Calculations on the (010) surface of In3P2Sb (space group Imm2) (19.3 Å film) with r2SCAN yield an electron affinity of 4.14 eV.